Relaxed structures from a DFT study of an adatom of Cl on free-standing monolayer WS2 (2H) under 4% biaxial tension

They can include metastable forms and reference structures, such as a clean host or a free molecule. Learned potentials proposed many of the starting structures, and made any amorphous part.

A slab (ClS72W36, charge +2, net moment 1 μB), relaxed in r2SCAN+rVV10:
109
Lattice="19.7807 0 0 -9.8903 17.1306 0 0 0 19" pbc="T T F"
S 0.012 1.92 7.046
S 6.595 1.905 7.049
S 9.888 1.905 7.05
S 16.471 1.92 7.047
S 1.653 4.764 7.049
S 4.948 4.758 7.049
S 8.242 4.758 7.05
S 11.535 4.758 7.05
S 14.83 4.764 7.05
S 6.594 7.61 7.05
S 9.889 7.61 7.05
S 6.585 13.303 7.048
S 9.898 13.303 7.047
S -8.221 16.18 7.047
S -4.938 16.179 7.049
S 4.924 16.18 7.048
S 3.302 1.906 7.053
S 13.181 1.905 7.055
S -1.649 4.757 7.054
S -3.298 7.612 7.05
S 0.001 7.613 7.05
S 3.298 7.612 7.05
S 13.185 7.612 7.05
S -4.946 10.467 7.05
S -1.649 10.468 7.051
S 1.649 10.467 7.051
S 4.942 10.461 7.051
S 8.242 10.461 7.055
S 11.541 10.46 7.05
S -6.594 13.323 7.054
S -3.297 13.324 7.05
S 0 13.324 7.051
S 3.297 13.323 7.055
S -1.648 16.18 7.05
S 1.641 16.179 7.05
S 8.242 16.178 7.116
W 0.067 0.038 8.577
W 6.597 0.003 8.571
W 9.887 0.003 8.572
W 16.417 0.038 8.578
W -1.649 2.854 8.575
W 1.655 2.868 8.574
W 4.951 2.858 8.572
W 8.242 2.856 8.571
W 11.532 2.858 8.573
W 14.828 2.868 8.575
W 0.003 5.712 8.572
W 3.301 5.71 8.571
W 6.594 5.709 8.571
W 9.889 5.709 8.571
W 13.182 5.71 8.572
W 16.48 5.712 8.572
W -1.649 8.563 8.571
W 1.649 8.564 8.571
W 4.946 8.56 8.572
W 8.242 8.557 8.573
W 11.537 8.56 8.572
W 14.834 8.564 8.571
W -3.298 11.42 8.571
W 0.001 11.42 8.571
W 3.296 11.415 8.573
W 6.585 11.407 8.576
W 9.898 11.407 8.576
W 13.187 11.415 8.572
W 8.242 14.197 8.578
W -8.243 14.275 8.575
W -4.942 14.277 8.572
W -1.649 14.276 8.571
W 1.644 14.277 8.573
W 4.945 14.275 8.576
W -6.579 17.129 8.574
W 3.282 17.129 8.576
S 8.242 16.179 9.936
S 0.015 1.927 10.101
S 3.306 1.908 10.094
S 6.596 1.905 10.093
S 9.887 1.905 10.094
S 13.177 1.908 10.095
S 16.469 1.927 10.102
S -1.649 4.76 10.092
S 1.654 4.768 10.095
S 4.948 4.759 10.093
S 8.242 4.757 10.092
S 11.535 4.759 10.094
S 14.83 4.768 10.096
S -3.298 7.614 10.092
S 0 7.613 10.092
S 3.298 7.612 10.092
S 6.594 7.608 10.094
S 9.89 7.609 10.094
S 13.186 7.612 10.092
S -4.945 10.467 10.092
S -1.649 10.468 10.09
S 1.647 10.467 10.093
S 4.939 10.458 10.096
S 8.242 10.457 10.095
S 11.545 10.458 10.096
S -6.591 13.322 10.092
S -3.296 13.323 10.092
S -0.002 13.323 10.093
S 3.294 13.322 10.093
S 6.58 13.298 10.102
S 9.903 13.298 10.102
S -8.214 16.179 10.101
S -4.934 16.178 10.095
S -1.649 16.179 10.092
S 1.636 16.178 10.096
S 4.917 16.179 10.102
Cl 8.244 16.181 11.954

A slab (ClS72W36, charge +1), relaxed in r2SCAN+rVV10:
109
Lattice="19.7807 0 0 -9.8903 17.1306 0 0 0 19" pbc="T T F"
S 0.012 1.921 7.039
S 3.303 1.906 7.045
S 6.596 1.905 7.04
S 9.888 1.905 7.041
S 13.181 1.906 7.046
S 16.472 1.921 7.039
S -1.648 4.761 7.045
S 1.653 4.766 7.041
S 4.949 4.759 7.04
S 8.242 4.758 7.041
S 11.536 4.759 7.041
S 14.831 4.765 7.041
S -3.297 7.615 7.04
S 0.001 7.615 7.04
S 3.298 7.613 7.041
S 6.594 7.61 7.041
S 9.89 7.61 7.041
S 13.187 7.613 7.041
S -4.944 10.467 7.04
S -1.648 10.468 7.041
S 1.648 10.467 7.041
S 4.941 10.46 7.042
S 8.242 10.461 7.046
S 11.543 10.46 7.042
S -6.591 13.322 7.045
S -3.295 13.323 7.04
S -0.001 13.323 7.041
S 3.295 13.322 7.046
S 6.584 13.304 7.04
S 9.9 13.304 7.039
S -8.221 16.179 7.039
S -4.936 16.178 7.041
S -1.648 16.179 7.041
S 1.64 16.178 7.042
S 4.924 16.179 7.04
S 8.242 16.178 7.092
W 0.061 0.035 8.569
W 6.598 0.002 8.564
W 9.887 0.002 8.565
W 16.423 0.035 8.569
W -1.648 2.857 8.567
W 1.654 2.869 8.567
W 4.951 2.858 8.565
W 8.242 2.856 8.564
W 11.533 2.858 8.566
W 14.83 2.869 8.567
W -3.3 5.714 8.565
W 0.004 5.714 8.565
W 3.301 5.712 8.564
W 6.595 5.709 8.564
W 9.89 5.709 8.565
W 13.183 5.712 8.564
W -4.945 8.565 8.564
W -1.648 8.565 8.564
W 1.649 8.565 8.564
W 4.946 8.56 8.565
W 8.242 8.558 8.566
W 11.539 8.56 8.565
W -6.591 11.415 8.565
W -3.296 11.42 8.564
W 0 11.42 8.564
W 3.295 11.415 8.566
W 6.584 11.408 8.568
W 9.9 11.408 8.568
W 8.242 14.204 8.569
W -8.239 14.273 8.567
W -4.939 14.276 8.565
W -1.648 14.275 8.564
W 1.643 14.276 8.566
W 4.943 14.274 8.568
W -6.578 17.128 8.567
W 3.282 17.128 8.568
S 8.243 16.179 9.923
S 0.014 1.927 10.092
S 3.307 1.908 10.088
S 6.597 1.905 10.088
S 9.887 1.905 10.089
S 13.178 1.908 10.088
S 16.47 1.927 10.093
S -1.648 4.764 10.086
S 1.654 4.769 10.089
S 4.949 4.76 10.089
S 8.242 4.758 10.088
S 11.536 4.76 10.089
S 14.83 4.77 10.089
S -3.297 7.616 10.088
S 0 7.616 10.088
S 3.297 7.613 10.088
S 6.594 7.609 10.089
S 9.891 7.609 10.089
S 13.187 7.613 10.088
S -4.943 10.467 10.088
S -1.648 10.468 10.086
S 1.646 10.467 10.088
S 4.938 10.458 10.09
S 8.242 10.457 10.089
S 11.546 10.458 10.089
S -6.588 13.32 10.086
S -3.294 13.322 10.088
S -0.002 13.322 10.088
S 3.292 13.32 10.087
S 6.58 13.299 10.093
S 9.905 13.299 10.093
S -8.214 16.178 10.092
S -4.932 16.177 10.089
S -1.648 16.179 10.088
S 1.636 16.177 10.09
S 4.918 16.178 10.093
Cl 8.243 16.18 11.961

A slab (ClS72W36, charge +1, net moment 2 μB), relaxed in r2SCAN+rVV10:
109
Lattice="19.7807 0 0 -9.8903 17.1306 0 0 0 19" pbc="T T F"
S 0 1.911 6.809
S 3.294 1.906 6.815
S 6.591 1.906 6.816
S 9.887 1.906 6.816
S 13.183 1.906 6.815
S 16.478 1.91 6.81
S -1.651 4.761 6.816
S 1.646 4.762 6.815
S 4.942 4.761 6.817
S 8.239 4.761 6.817
S 11.536 4.761 6.816
S 14.832 4.762 6.815
S -3.299 7.616 6.817
S -0.002 7.616 6.818
S 3.294 7.616 6.817
S 6.591 7.616 6.817
S 9.887 7.615 6.816
S 13.184 7.616 6.817
S -4.948 10.471 6.817
S -1.651 10.471 6.818
S 1.646 10.47 6.818
S 4.941 10.469 6.816
S 8.239 10.47 6.815
S 11.538 10.469 6.814
S -6.596 13.326 6.815
S -3.299 13.326 6.817
S -0.003 13.326 6.817
S 3.294 13.326 6.816
S 6.588 13.321 6.809
S 9.891 13.321 6.807
S -8.239 16.18 6.807
S -4.946 16.18 6.814
S -1.651 16.181 6.817
S 1.644 16.181 6.815
S 4.937 16.181 6.81
S 8.239 16.181 6.81
W 0.011 0.008 8.326
W 3.296 0 8.333
W 6.59 0.002 8.336
W 9.888 0.002 8.337
W 13.182 0.001 8.335
W 16.469 0.009 8.328
W 1.645 2.859 8.335
W 4.943 2.857 8.336
W 8.239 2.857 8.337
W 11.535 2.858 8.336
W 14.832 2.86 8.335
W 18.13 2.855 8.334
W -0.002 5.712 8.337
W 3.294 5.712 8.337
W 6.591 5.712 8.337
W 9.887 5.712 8.337
W 13.184 5.712 8.337
W 16.481 5.712 8.337
W -4.948 8.567 8.337
W -1.651 8.567 8.338
W 1.646 8.567 8.338
W 4.943 8.567 8.337
W 8.239 8.567 8.336
W 11.536 8.568 8.336
W -3.3 11.423 8.338
W -0.002 11.423 8.338
W 3.295 11.422 8.337
W 6.589 11.422 8.335
W 9.89 11.422 8.333
W 13.184 11.422 8.336
W -4.948 14.278 8.336
W -1.651 14.278 8.337
W 1.646 14.278 8.337
W 4.945 14.278 8.334
W 8.241 14.263 8.326
W 11.534 14.279 8.333
S 8.246 16.176 9.802
S -0.002 1.905 9.856
S 3.293 1.904 9.855
S 6.59 1.905 9.857
S 9.887 1.906 9.857
S 13.184 1.905 9.856
S 16.48 1.908 9.856
S -1.651 4.757 9.856
S 1.645 4.76 9.857
S 4.942 4.76 9.857
S 8.239 4.761 9.857
S 11.536 4.76 9.857
S 14.833 4.761 9.857
S -3.3 7.615 9.857
S -0.003 7.614 9.858
S 3.294 7.615 9.857
S 6.591 7.616 9.857
S 9.887 7.616 9.857
S 13.184 7.616 9.857
S -4.949 10.471 9.857
S -1.651 10.471 9.858
S 1.647 10.471 9.858
S 4.943 10.471 9.857
S 8.24 10.472 9.855
S 11.536 10.471 9.857
S -6.6 13.328 9.855
S -3.3 13.326 9.857
S -0.002 13.326 9.857
S 3.297 13.327 9.856
S 6.592 13.325 9.856
S 9.887 13.324 9.854
S -8.243 16.182 9.855
S -4.949 16.181 9.857
S -1.651 16.181 9.857
S 1.645 16.181 9.857
S 4.939 16.181 9.856
Cl 8.599 15.959 12.193

A slab (ClS72W36, net moment 1 μB), relaxed in r2SCAN+rVV10:
109
Lattice="19.7807 0 0 -9.8903 17.1306 0 0 0 19" pbc="T T F"
S 0.002 1.909 6.779
S 3.298 1.904 6.784
S 6.594 1.905 6.784
S 9.891 1.905 6.784
S 13.188 1.904 6.784
S 16.483 1.909 6.778
S -1.648 4.761 6.784
S 1.649 4.762 6.783
S 4.946 4.76 6.784
S 8.243 4.759 6.784
S 11.539 4.76 6.784
S 14.836 4.762 6.783
S -3.296 7.616 6.784
S 0.001 7.616 6.784
S 3.297 7.615 6.784
S 6.594 7.614 6.784
S 9.891 7.614 6.784
S 13.188 7.615 6.784
S -4.944 10.47 6.784
S -1.648 10.47 6.785
S 1.648 10.47 6.784
S 4.944 10.468 6.784
S 8.243 10.469 6.785
S 11.541 10.468 6.784
S -6.592 13.324 6.785
S -3.295 13.325 6.784
S 0 13.325 6.784
S 3.296 13.324 6.785
S 6.591 13.322 6.781
S 9.894 13.321 6.781
S -8.237 16.179 6.78
S -4.943 16.179 6.784
S -1.648 16.18 6.784
S 1.647 16.179 6.784
S 4.941 16.179 6.78
S 8.243 16.18 6.773
W 0.009 0.007 8.3
W 3.299 -0.001 8.305
W 6.595 0.001 8.306
W 9.891 0.001 8.306
W 13.187 -0.001 8.305
W 16.476 0.007 8.299
W -1.648 2.856 8.304
W 1.648 2.859 8.304
W 4.946 2.856 8.306
W 8.243 2.856 8.306
W 11.54 2.856 8.306
W 14.838 2.859 8.304
W -3.296 5.712 8.306
W 0.001 5.712 8.306
W 3.298 5.712 8.306
W 6.594 5.711 8.306
W 9.891 5.711 8.306
W 13.188 5.712 8.306
W -4.944 8.566 8.307
W -1.648 8.567 8.307
W 1.649 8.566 8.307
W 4.946 8.566 8.306
W 8.243 8.566 8.306
W 11.54 8.566 8.306
W -6.592 11.421 8.307
W -3.296 11.422 8.307
W 0.001 11.421 8.307
W 3.297 11.421 8.307
W 6.592 11.42 8.306
W 9.894 11.42 8.306
W -8.241 14.277 8.306
W -4.943 14.276 8.306
W -1.648 14.276 8.307
W 1.648 14.276 8.307
W 4.946 14.277 8.306
W 8.243 14.267 8.301
S 0.002 1.907 9.827
S 3.296 1.905 9.827
S 6.594 1.905 9.829
S 9.891 1.905 9.829
S 13.189 1.904 9.827
S 16.483 1.906 9.827
S -1.648 4.759 9.828
S 1.649 4.761 9.828
S 4.946 4.759 9.829
S 8.243 4.759 9.829
S 11.54 4.759 9.829
S 14.836 4.76 9.828
S -3.296 7.615 9.829
S 0 7.615 9.829
S 3.297 7.614 9.829
S 6.594 7.614 9.829
S 9.891 7.614 9.829
S 13.188 7.614 9.829
S -4.944 10.47 9.829
S -1.648 10.47 9.829
S 1.649 10.47 9.829
S 4.944 10.469 9.829
S 8.243 10.47 9.828
S 11.541 10.469 9.829
S -6.592 13.325 9.828
S -3.296 13.325 9.829
S 0 13.325 9.829
S 3.297 13.325 9.828
S 6.592 13.322 9.828
S 9.893 13.322 9.828
S -8.239 16.18 9.828
S -4.943 16.18 9.828
S -1.648 16.18 9.829
S 1.648 16.18 9.829
S 4.944 16.181 9.828
S 8.242 16.185 9.771
Cl 8.227 16.424 12.227

A slab (ClS72W36, charge +1), relaxed in HSE06:
109
Lattice="19.7116 0 0 -9.8558 17.0708 0 0 0 19" pbc="T T F"
S 6.573 1.899 7.047
S 9.854 1.899 7.047
S 1.647 4.75 7.049
S 4.931 4.743 7.047
S 8.214 4.742 7.047
S 11.496 4.743 7.047
S 14.779 4.75 7.049
S -3.286 7.588 7.047
S 0 7.588 7.047
S 3.286 7.588 7.048
S 6.571 7.584 7.047
S 9.855 7.584 7.047
S 13.141 7.587 7.048
S -4.927 10.431 7.047
S -1.643 10.432 7.048
S 1.642 10.432 7.047
S 4.924 10.425 7.049
S 11.503 10.424 7.049
S -3.284 13.277 7.047
S -0.001 13.277 7.047
S -4.919 16.122 7.048
S -1.642 16.123 7.047
S 1.635 16.123 7.049
S 0.012 1.913 7.051
S 3.292 1.901 7.053
S 13.136 1.9 7.055
S 16.414 1.913 7.051
S -1.643 4.742 7.054
S 8.213 10.425 7.054
S -6.57 13.277 7.054
S 3.285 13.277 7.054
S 6.563 13.258 7.05
S 9.864 13.257 7.051
S -8.193 16.125 7.051
S 4.909 16.126 7.052
S 8.212 16.121 7.121
W 0.064 0.037 8.58
W 3.302 -0.001 8.571
W 6.575 0.003 8.566
W 9.852 0.002 8.566
W 16.364 0.037 8.581
W -1.643 2.846 8.573
W 4.935 2.849 8.567
W 8.214 2.846 8.566
W 11.492 2.849 8.568
W 1.649 2.861 8.571
W 14.778 2.861 8.572
W -3.289 5.695 8.568
W 0.003 5.695 8.568
W 3.29 5.693 8.566
W 6.572 5.69 8.566
W 9.855 5.69 8.566
W 13.137 5.693 8.567
W -4.928 8.536 8.566
W -1.643 8.535 8.565
W 1.642 8.536 8.566
W 4.928 8.531 8.566
W 8.213 8.528 8.568
W 11.498 8.531 8.566
W -6.568 11.375 8.568
W -3.285 11.381 8.565
W 0 11.381 8.565
W 3.283 11.376 8.568
W 6.561 11.368 8.571
W 9.866 11.367 8.572
W -8.212 14.224 8.573
W -4.922 14.226 8.567
W -1.642 14.225 8.566
W 1.637 14.227 8.568
W 4.927 14.225 8.573
W 8.214 14.151 8.58
W 3.27 17.069 8.572
S 8.214 16.121 9.942
S 0.018 1.927 10.095
S 3.297 1.904 10.086
S 6.575 1.899 10.085
S 9.852 1.899 10.085
S 13.13 1.904 10.087
S 16.41 1.926 10.096
S -1.643 4.748 10.085
S 4.932 4.745 10.085
S 8.213 4.742 10.084
S 11.495 4.744 10.086
S 1.649 4.756 10.087
S 14.777 4.756 10.088
S -3.285 7.59 10.085
S 0 7.59 10.085
S 3.285 7.587 10.084
S 6.57 7.583 10.085
S 9.856 7.582 10.086
S 13.141 7.587 10.085
S -4.926 10.431 10.085
S -1.643 10.432 10.083
S 1.64 10.431 10.085
S 4.92 10.421 10.087
S 8.213 10.419 10.087
S 11.507 10.42 10.088
S 6.554 13.248 10.095
S 9.873 13.248 10.096
S -6.564 13.274 10.085
S -3.282 13.276 10.085
S -0.002 13.276 10.085
S 3.28 13.274 10.084
S -8.178 16.123 10.094
S -4.913 16.121 10.087
S -1.642 16.123 10.084
S 1.629 16.121 10.088
S 4.895 16.122 10.096
Cl 8.219 16.121 11.953

A slab (ClS72W36, charge -1), relaxed in r2SCAN+rVV10:
109
Lattice="19.7807 0 0 -9.8903 17.1306 0 0 0 19" pbc="T T F"
S -0.01 1.898 6.779
S 3.293 1.899 6.779
S 6.593 1.9 6.78
S 9.892 1.9 6.782
S 13.191 1.899 6.783
S 16.493 1.898 6.783
S -1.649 4.75 6.79
S 1.642 4.758 6.78
S 4.943 4.757 6.778
S 8.243 4.756 6.78
S 11.542 4.756 6.782
S 14.841 4.757 6.784
S -3.295 7.61 6.787
S -0.003 7.611 6.786
S 3.293 7.614 6.781
S 6.592 7.614 6.78
S 9.892 7.614 6.781
S 13.19 7.613 6.783
S -4.944 10.468 6.784
S -1.648 10.467 6.785
S 1.647 10.469 6.784
S 4.943 10.471 6.781
S 8.242 10.471 6.779
S 11.541 10.47 6.78
S -6.594 13.326 6.783
S -3.297 13.323 6.784
S 0.001 13.324 6.785
S 3.298 13.327 6.785
S 6.591 13.329 6.78
S 9.892 13.329 6.779
S -8.249 16.182 6.787
S -4.948 16.178 6.783
S -1.648 16.177 6.784
S 1.652 16.178 6.786
S 4.952 16.182 6.79
S 8.241 16.19 6.78
W 3.292 0 8.305
W 6.592 -0.002 8.303
W 13.192 0 8.309
W 16.494 0.005 8.317
W 19.771 0.005 8.314
W 1.637 2.848 8.293
W 14.846 2.849 8.298
W 18.133 2.843 8.318
W 4.943 2.853 8.299
W 8.242 2.852 8.302
W 11.541 2.853 8.303
W -3.295 5.706 8.31
W -0.002 5.706 8.308
W 3.294 5.708 8.299
W 6.592 5.709 8.3
W 9.891 5.709 8.302
W 13.19 5.709 8.304
W -4.944 8.564 8.306
W -1.648 8.564 8.308
W 1.647 8.564 8.305
W 4.943 8.566 8.302
W 8.242 8.566 8.3
W 11.54 8.566 8.303
W -6.593 11.422 8.304
W -3.296 11.42 8.306
W 0 11.42 8.306
W 3.296 11.422 8.305
W 6.593 11.423 8.3
W 9.89 11.423 8.299
W -8.244 14.279 8.305
W -4.946 14.275 8.305
W -1.648 14.275 8.306
W 1.649 14.275 8.307
W 4.947 14.279 8.307
W 8.242 14.288 8.294
W 0.001 17.129 8.305
S -0.006 1.898 9.847
S 3.288 1.904 9.822
S 6.59 1.903 9.823
S 9.892 1.903 9.826
S 13.196 1.904 9.827
S 16.492 1.898 9.848
S 1.646 4.749 9.824
S -1.647 4.751 9.836
S 4.943 4.756 9.82
S 8.241 4.757 9.822
S 11.541 4.757 9.824
S 14.838 4.75 9.827
S -3.296 7.611 9.83
S 0 7.611 9.829
S 3.296 7.611 9.824
S 6.593 7.613 9.821
S 9.89 7.614 9.822
S 13.188 7.612 9.826
S -4.946 10.469 9.827
S -1.648 10.469 9.828
S 1.649 10.468 9.827
S 4.946 10.47 9.824
S 8.242 10.471 9.821
S 11.537 10.471 9.824
S -6.595 13.325 9.826
S -3.297 13.324 9.827
S 0 13.324 9.828
S 3.299 13.325 9.828
S 6.599 13.329 9.824
S 9.885 13.33 9.823
S -8.248 16.182 9.832
S -4.948 16.179 9.826
S -1.649 16.179 9.826
S 1.651 16.179 9.829
S 4.951 16.181 9.835
S 8.243 16.186 9.846
Cl 18.147 0.951 12.222

A slab (ClS72W36, charge -1), relaxed in r2SCAN+rVV10:
109
Lattice="19.7807 0 0 -9.8903 17.1306 0 0 0 19" pbc="T T F"
S 0.001 1.9 6.702
S 3.29 1.899 6.714
S 6.592 1.9 6.711
S 9.891 1.901 6.712
S 13.191 1.901 6.711
S 16.492 1.899 6.714
S -1.646 4.754 6.713
S 1.646 4.754 6.712
S 4.942 4.756 6.711
S 8.241 4.757 6.711
S 11.541 4.757 6.711
S 14.839 4.757 6.711
S -3.295 7.613 6.712
S 0 7.612 6.712
S 3.295 7.612 6.711
S 6.592 7.614 6.71
S 9.891 7.614 6.71
S 13.189 7.614 6.711
S -4.945 10.47 6.712
S -1.648 10.469 6.713
S 1.648 10.469 6.712
S 4.945 10.47 6.712
S 8.242 10.472 6.71
S 11.539 10.472 6.711
S -6.596 13.327 6.713
S -3.297 13.324 6.713
S 0.001 13.324 6.713
S 3.298 13.324 6.712
S 6.597 13.327 6.712
S 9.891 13.332 6.714
S -8.244 16.18 6.702
S -4.949 16.178 6.713
S -1.649 16.177 6.713
S 1.651 16.178 6.713
S 4.951 16.179 6.712
S 8.245 16.18 6.7
W 0 -0.001 8.232
W 6.591 -0.001 8.234
W 13.191 -0.001 8.234
W -1.635 2.849 8.234
W 1.636 2.848 8.233
W 4.942 2.852 8.231
W 8.241 2.852 8.232
W 11.542 2.852 8.232
W 14.84 2.853 8.231
W -3.294 5.708 8.233
W 0 5.708 8.233
W 3.295 5.708 8.233
W 6.591 5.709 8.231
W 9.891 5.709 8.231
W 13.19 5.709 8.232
W -4.943 8.566 8.233
W -1.647 8.565 8.234
W 1.648 8.565 8.233
W 4.944 8.566 8.232
W 8.241 8.567 8.231
W 11.539 8.567 8.231
W -6.594 11.423 8.233
W -3.296 11.421 8.234
W 0 11.42 8.234
W 3.297 11.421 8.233
W 6.595 11.423 8.233
W 9.89 11.424 8.23
W -8.241 14.29 8.234
W -4.946 14.276 8.234
W -1.649 14.275 8.235
W 1.65 14.275 8.234
W 4.947 14.276 8.233
W 8.242 14.291 8.233
W -6.605 17.122 8.234
W 0.001 17.128 8.234
W 6.607 17.122 8.233
S 0.001 1.885 9.769
S 3.288 1.898 9.757
S 6.59 1.902 9.754
S 9.891 1.902 9.754
S 13.193 1.902 9.754
S 16.494 1.897 9.757
S -1.644 4.753 9.757
S 1.645 4.753 9.756
S 4.943 4.755 9.754
S 8.241 4.757 9.753
S 11.54 4.758 9.753
S 14.839 4.755 9.754
S -3.295 7.612 9.755
S 0 7.612 9.755
S 3.296 7.612 9.754
S 6.593 7.614 9.753
S 9.89 7.614 9.752
S 13.188 7.614 9.754
S -4.946 10.47 9.755
S -1.648 10.469 9.756
S 1.649 10.468 9.755
S 4.946 10.47 9.754
S 8.243 10.472 9.753
S 11.537 10.472 9.754
S -6.596 13.329 9.757
S -3.298 13.324 9.756
S 0.001 13.323 9.756
S 3.299 13.324 9.756
S 6.597 13.329 9.756
S 9.89 13.334 9.757
S -8.257 16.187 9.769
S -4.951 16.178 9.757
S -1.649 16.178 9.756
S 1.652 16.178 9.756
S 4.953 16.178 9.756
S 8.258 16.187 9.769
Cl 9.86 17.086 12.3

A slab (ClS72W36, charge -1, net moment 2 μB), relaxed in r2SCAN+rVV10:
109
Lattice="19.7807 0 0 -9.8903 17.1306 0 0 0 19" pbc="T T F"
S 0.005 1.902 6.745
S 3.301 1.901 6.746
S 6.596 1.903 6.746
S 9.891 1.902 6.747
S 13.187 1.901 6.747
S 16.487 1.903 6.737
S -1.646 4.76 6.746
S 1.65 4.758 6.748
S 4.947 4.758 6.746
S 8.245 4.758 6.746
S 11.543 4.758 6.748
S 14.838 4.761 6.746
S -3.294 7.614 6.747
S 0.002 7.615 6.747
S 3.299 7.612 6.746
S 6.596 7.613 6.746
S 9.892 7.613 6.746
S 13.19 7.614 6.747
S -4.943 10.469 6.746
S -1.646 10.469 6.746
S 1.651 10.468 6.746
S 4.947 10.468 6.746
S 8.244 10.468 6.746
S 11.542 10.469 6.745
S -6.59 13.323 6.745
S -3.294 13.323 6.745
S 0.001 13.323 6.746
S 3.298 13.322 6.747
S 6.597 13.325 6.747
S 9.894 13.323 6.746
S -8.238 16.178 6.747
S -4.942 16.178 6.745
S -1.646 16.177 6.746
S 1.65 16.178 6.748
S 4.944 16.177 6.746
S 8.248 16.176 6.745
W 0.004 -0.001 8.267
W 3.301 -0.001 8.265
W 6.596 -0.001 8.265
W 9.891 -0.001 8.266
W 13.188 -0.002 8.268
W -1.639 2.858 8.265
W 1.652 2.852 8.265
W 4.948 2.854 8.265
W 8.243 2.855 8.265
W 11.54 2.852 8.266
W 14.832 2.858 8.265
W -3.293 5.711 8.267
W 0.001 5.712 8.266
W 3.299 5.709 8.265
W 6.596 5.709 8.265
W 9.893 5.709 8.265
W 13.191 5.713 8.266
W -4.943 8.566 8.266
W -1.646 8.567 8.266
W 1.651 8.565 8.265
W 4.948 8.565 8.265
W 8.245 8.565 8.265
W 11.541 8.566 8.265
W -6.591 11.42 8.265
W -3.294 11.42 8.265
W 0.002 11.42 8.265
W 3.299 11.419 8.265
W 6.596 11.42 8.265
W 9.893 11.419 8.265
W -8.238 14.274 8.265
W -4.942 14.275 8.265
W -1.646 14.275 8.265
W 1.649 14.274 8.266
W 4.945 14.275 8.266
W 8.248 14.275 8.265
W 6.597 17.122 8.264
S 16.489 1.902 9.733
S 0.006 1.902 9.786
S 3.301 1.901 9.785
S 6.596 1.903 9.785
S 9.89 1.902 9.785
S 13.186 1.901 9.786
S -1.645 4.761 9.787
S 1.651 4.758 9.784
S 4.947 4.758 9.784
S 8.244 4.758 9.785
S 11.542 4.759 9.785
S 14.837 4.763 9.786
S -3.294 7.616 9.785
S 0.002 7.616 9.785
S 3.299 7.612 9.785
S 6.596 7.613 9.784
S 9.892 7.613 9.784
S 13.189 7.615 9.785
S -4.943 10.47 9.785
S -1.646 10.469 9.785
S 1.651 10.468 9.785
S 4.947 10.468 9.785
S 8.244 10.468 9.784
S 11.542 10.469 9.784
S -6.59 13.322 9.785
S -3.294 13.323 9.785
S 0.001 13.323 9.785
S 3.297 13.321 9.785
S 6.597 13.324 9.784
S 9.895 13.322 9.784
S -8.237 16.178 9.785
S -4.942 16.178 9.785
S -1.647 16.177 9.785
S 1.649 16.177 9.786
S 4.945 16.176 9.786
S 8.247 16.175 9.786
Cl 16.595 1.839 12.263

A slab (ClS72W36, charge -1), relaxed in HSE06:
109
Lattice="19.7116 0 0 -9.8558 17.0708 0 0 0 19" pbc="T T F"
S -0.01 1.891 6.768
S 3.282 1.892 6.768
S 6.57 1.894 6.771
S 9.857 1.894 6.772
S 13.145 1.892 6.77
S 16.436 1.892 6.769
S -1.643 4.735 6.778
S 1.637 4.742 6.769
S 4.926 4.741 6.769
S 8.214 4.74 6.771
S 11.501 4.741 6.771
S 14.79 4.741 6.771
S -3.283 7.585 6.776
S -0.002 7.585 6.776
S 3.283 7.588 6.772
S 6.569 7.588 6.771
S 9.857 7.587 6.771
S 13.144 7.587 6.772
S -4.926 10.432 6.775
S -1.642 10.432 6.776
S 1.642 10.433 6.775
S 4.926 10.434 6.772
S 8.213 10.434 6.769
S 11.5 10.434 6.771
S -6.571 13.28 6.774
S -3.285 13.277 6.775
S 0 13.277 6.776
S 3.286 13.28 6.775
S 6.568 13.282 6.769
S 9.858 13.282 6.768
S -8.219 16.126 6.776
S -4.93 16.121 6.774
S -1.642 16.121 6.774
S 1.645 16.121 6.775
S 4.934 16.126 6.777
S 8.213 16.134 6.768
W 3.282 0 8.289
W 6.569 -0.001 8.289
W 9.857 -0.001 8.29
W 13.145 0 8.291
W 16.436 0.005 8.298
W 19.703 0.005 8.298
W 1.632 2.839 8.278
W 4.925 2.844 8.284
W 8.213 2.843 8.287
W 11.502 2.843 8.286
W 14.795 2.839 8.279
W 18.07 2.834 8.299
W -3.283 5.687 8.292
W -0.002 5.687 8.291
W 3.283 5.688 8.285
W 6.57 5.69 8.286
W 9.857 5.69 8.287
W 13.144 5.688 8.287
W -4.926 8.535 8.291
W -1.642 8.534 8.293
W 1.641 8.535 8.291
W 4.927 8.536 8.288
W 8.213 8.537 8.286
W 11.5 8.536 8.288
W -6.57 11.382 8.289
W -3.285 11.381 8.292
W 0 11.381 8.293
W 3.285 11.382 8.291
W 6.571 11.384 8.286
W 9.856 11.384 8.285
W -8.215 14.229 8.289
W -4.928 14.226 8.291
W -1.642 14.225 8.292
W 1.643 14.226 8.292
W 4.93 14.229 8.29
W 8.213 14.238 8.278
S -0.007 1.892 9.824
S 3.276 1.898 9.802
S 6.568 1.897 9.804
S 9.858 1.897 9.805
S 13.15 1.898 9.804
S 16.434 1.892 9.825
S -1.642 4.735 9.812
S 1.64 4.732 9.803
S 4.925 4.74 9.801
S 8.213 4.741 9.803
S 11.501 4.74 9.803
S 14.787 4.733 9.804
S -3.285 7.584 9.809
S 0 7.584 9.809
S 3.285 7.584 9.805
S 6.571 7.587 9.803
S 9.856 7.587 9.803
S 13.142 7.585 9.805
S -4.929 10.432 9.807
S -1.643 10.432 9.809
S 1.643 10.432 9.808
S 4.93 10.434 9.805
S 8.214 10.436 9.801
S 11.497 10.435 9.804
S -6.573 13.279 9.807
S -3.286 13.278 9.808
S 0.001 13.278 9.809
S 3.288 13.279 9.808
S 6.577 13.285 9.803
S 9.85 13.285 9.802
S -8.218 16.126 9.81
S -4.931 16.124 9.806
S -1.643 16.123 9.807
S 1.646 16.124 9.808
S 4.934 16.125 9.811
S 8.213 16.131 9.824
Cl 18.073 0.944 12.232
